| Formula | Space group | Case | Functional | Remark | Result |
|---|---|---|---|---|---|
| SnGe3 | P-4m2 | dilute Ga solute | r²SCAN | it replaces Ge | heat of solution ΔH_sol at the solubility limit -0.15 eV; misfit volume ΔV -0.9 Å³ per solute atom |
| cubic Laves phase TaCo2 | - | platinum dissolved at low concentration | r²SCAN | it replaces Ta | heat of solution ΔH_sol at the solubility limit -0.37 eV; misfit volume ΔV -2.5 Å³ per solute atom |
| YMgAg | P-62m | aluminum dissolved at low concentration | r²SCAN | it replaces Ag | heat of solution ΔH_sol at the solubility limit 0.06 eV; misfit volume ΔV 1.2 Å³ per solute atom |
| FeNi3 | I4/mmm | dilute Si solute | r²SCAN | it replaces Fe | heat of solution ΔH_sol at the solubility limit 0.75 eV; misfit volume ΔV -1.5 Å³ per solute atom |
| ZrPdCuSi2 | I-4m2 | antimony dissolved at low concentration | r²SCAN | it replaces Si | heat of solution ΔH_sol at the solubility limit 1.36 eV; misfit volume ΔV 11.8 Å³ per solute atom |
| WC-type TaN | - | dilute Zr at the Ta position | r²SCAN | - | heat of solution ΔH_sol at the solubility limit 1.09 eV; misfit volume ΔV 3.0 Å³ per solute atom |
| Fe2P-type Pd2Si | - | germanium dissolved at low concentration | r²SCAN | it replaces Si | heat of solution ΔH_sol at the solubility limit 0.03 eV; misfit volume ΔV 2.9 Å³ per solute atom |
| GdRu2SiC | Cmcm | dilute P solute | r²SCAN | it replaces Si | heat of solution ΔH_sol at the solubility limit -0.11 eV; misfit volume ΔV -2.0 Å³ per solute atom |
| Ru4Al3B2 | P4/mmm | iron dissolved at low concentration | r²SCAN | it replaces Al | heat of solution ΔH_sol at the solubility limit -0.03 eV; misfit volume ΔV -1.0 Å³ per solute atom; impurity moment μ_imp 2.8 μB |
| ThRh2Ge2 | I4/mmm | hafnium dissolved at low concentration | r²SCAN | it replaces Th | heat of solution ΔH_sol at the solubility limit 1.15 eV; misfit volume ΔV -9.2 Å³ per solute atom |
| Al3TiN4 | Pm-3m | dilute Ba solute | r²SCAN | it replaces Al | heat of solution ΔH_sol at the solubility limit 6.45 eV; misfit volume ΔV 23.2 Å³ per solute atom |
| laitakarite (Bi4Se3) | - | tin dissolved at low concentration | r2SCAN+rVV10 | it replaces Bi | heat of solution ΔH_sol at the solubility limit 0.11 eV; misfit volume ΔV -4.9 Å³ per solute atom |
| ScSbSe | P4/nmm | magnesium dissolved at low concentration | r²SCAN | it replaces Sc | heat of solution ΔH_sol at the solubility limit 0.10 eV; misfit volume ΔV 2.1 Å³ per solute atom |
| LuPt2Si | Pnma | arsenic dissolved at low concentration | r²SCAN | it replaces Si | heat of solution ΔH_sol at the solubility limit 0.81 eV; misfit volume ΔV 4.0 Å³ per solute atom |
| orthorhombic PdSe2 | Pbca | aluminum dissolved at low concentration | r2SCAN+rVV10 | it replaces Pd | heat of solution ΔH_sol at the solubility limit 1.52 eV; misfit volume ΔV 0.9 Å³ per solute atom |
| Nb3B3C | Cmcm | dilute Zr at the Nb position | r²SCAN | - | heat of solution ΔH_sol at the solubility limit 0.26 eV; misfit volume ΔV 3.3 Å³ per solute atom |
| Hf2TiN2 | C2/m | silicon dissolved at low concentration | r²SCAN | it replaces N | heat of solution ΔH_sol at the solubility limit 3.86 eV; misfit volume ΔV 15.6 Å³ per solute atom |
| ZrNiBi | F-43m | silicon dissolved at low concentration | r²SCAN | it replaces Bi | heat of solution ΔH_sol at the solubility limit 0.01 eV; misfit volume ΔV -11.6 Å³ per solute atom |
| Mn2CoSn | Imm2 | iridium dissolved at low concentration | r²SCAN | it replaces Sn | heat of solution ΔH_sol at the solubility limit -0.33 eV; misfit volume ΔV -7.4 Å³ per solute atom; impurity moment μ_imp 0.3 μB |
| delta-Ni2Si | - | zirconium dissolved at low concentration | r²SCAN | it replaces Si | heat of solution ΔH_sol at the solubility limit 1.88 eV; misfit volume ΔV 10.4 Å³ per solute atom |
| CaPd2P2 | I4/mmm | silicon dissolved at low concentration | r²SCAN | it replaces P | heat of solution ΔH_sol at the solubility limit 0.32 eV; misfit volume ΔV 1.5 Å³ per solute atom |
| Sc5S6 | C2/m | aluminum dissolved at low concentration | r²SCAN | it replaces Sc | heat of solution ΔH_sol at the solubility limit 1.02 eV; misfit volume ΔV -3.5 Å³ per solute atom |
| La3In4Ge | I4/mcm | dilute B at the Ge position | r²SCAN | - | heat of solution ΔH_sol at the solubility limit 2.60 eV; misfit volume ΔV -10.1 Å³ per solute atom |
| Co7NiSi16 | Fm-3m | dilute B at the Si position | r²SCAN | - | heat of solution ΔH_sol at the solubility limit 1.74 eV; misfit volume ΔV -4.7 Å³ per solute atom |